First-principles data

r²SCAN+rVV10+SOC predicts that triclinic ZrAuBr6 (space group P-1, #2) has a mean atomic volume of 29.2 Å3/atom.